Simulation summary

With AM05, we obtain for Pb3Ti2SnO9 in Cm a hole mass (harmonic mean over directions) of 0.643 m_e.
With PBEsol, we obtain for barium lutetium manganese oxide (BaLuMn2O6) in No. 123 a density of 7.730 g/cm³, a mean distance to the nearest neighbour of 2.043 Å, a lattice constant a of 3.824 Å, a lattice constant c of 7.613 Å and a mean distance from the Lu site to its 12 nearest neighbours of 2.592 Å.
Calculations on C13H12N2O2 in No. 2 (+0.8% biaxial strain in the (001) plane) with r²SCAN+D4 yield a hole mass (harmonic mean over directions) of 4.478 m_e, an energy relative to the unstrained cell of 0.031 meV/atom and a mean in-plane stress, positive in tension of 0.049 GPa.
With SCAN, we obtain for Cr5Si in Cmmm (remark: doubtful: it includes the strain energy of another functional's geometry) an energy of formation of -0.2 eV/atom.
Calculations on intermetallic Fe3Pd in No. 59 with PBEsol yield a net moment of 2.1 μB/atom.
With r²SCAN+rVV10, we obtain for C5FeO5 in No. 15 (+2% biaxial strain in the (001) plane) an energy relative to the unstrained cell of 0.579 meV/atom and a mean in-plane stress, positive in tension of 0.275 GPa.
With LDA, we obtain for HfTiTe4 in C2/m a density of states within about 0.2 eV of the Fermi level of 0.397 states/eV per atom.
Calculations on intermetallic Sc5NiAg4 in No. 123 with PBEsol (remark: without LO-TO splitting) yield a top optical phonon of 244 cm-1.
With PBEsol, we obtain for intermetallic Co4Pt5Ni in No. 10 an energy of formation of -0.1 eV/atom.
With MS-B86bl, we obtain for TiSn2Te6 in R-3 (R-3 order with 67% unlike pairs) a density of states within about 0.4 eV of the Fermi level of 0.658 states/eV per atom.
Calculations on BrCINPSr2 in No. 6 with HSE06 yield a theoretical smallest direct gap of 3.925 eV.
Calculations on OSU in No. 129 with r2SCAN (remark: doubtful) yield a density of states within about 0.2 eV of the Fermi level of 0.098 states/eV per atom, a spin polarisation near the Fermi level of 98.72 %, a shear modulus (Hill average) of 68.60 GPa, a Young's modulus (Hill average) of 177.4 GPa, an elastic constant C11 of 239.1 GPa and an elastic constant C12 of 107.2 GPa.
With PBEsol, we obtain for Co6Ge3Si in No. 8 a volume of 12 Å³/atom.
With r2SCAN, we obtain for Co2GeNb2Si in No. 26 a lattice constant a of 3.677 Å, a lattice constant b of 7.059 Å, a lattice constant c of 6.263 Å, a density of 8.261 g/cm³, a mean distance to the nearest neighbour of 2.405 Å and a shortest distance from Nb to its first shell of neighbours of 2.627 Å.
With HSE06+BSE, we obtain for AsCsK2O4 in No. 121 (+1% uniaxial strain along [110]) a binding energy of the lowest direct exciton of 1.193 eV and a refractive index at 589 nm with excitons of 1.725.
Calculations on erbium nickel antimonide (ErNiSb) in No. 216 (on the lattice of ErNiBi) with PBEsol yield an elastic Debye temperature of 260.3 K.
Calculations on intermetallic Fe4Ga in No. 87 with RPA@PBEsol (remark: doubtful: it includes the strain energy of another functional's geometry) yield an energy of formation of -0.1 eV/atom.
With HISS+SOC, we obtain for Ga2PSb in No. 156 (P3m1 order with 12% unlike pairs) (remark: doubtful: so small a gap may close between the k-points) a theoretical band gap of 0.1 eV.
With SevenNet-l3i5+D3(BJ) (machine-learned potential), we obtain for Sn2SiGeO8 in I-4m2 an elastic constant C44 of 76.07 GPa, a Poisson's ratio (Hill average) of 0.309, a longitudinal speed of sound in a polycrystal of 7.265 km/s, a transverse speed of sound in a polycrystal of 3.820 km/s and an elastic Debye temperature of 567.3 K.
Calculations on yttrium nickel selenide (Y5NiSe4) in No. 87 with PBEsol yield an energy of formation of -1.6 eV/atom.
With PBEsol, we obtain for titanium molybdenum selenide (Ti3MoSe6) in No. 148 a density of states within about 0.2 eV of the Fermi level of 0.649 states/eV per atom, a spin polarisation near the Fermi level of -8.54 % and a largest spin moment on one atom of 0.641 μB.
With r²SCAN+D3(BJ), we obtain for C3H3IO2 in No. 64 (at 1.5 GPa) a hole mass (harmonic mean over directions) of 2.429 m_e.
With PET-OMat-S (machine-learned potential), we obtain for CdPbSeTe in No. 10 an energy of formation of -0.4 eV/atom.
With AM05+U+SOC, we obtain for cesium vanadium chloride (CsVCl3) in No. 194 (remark: doubtful) a net moment of 0.6 μB/atom.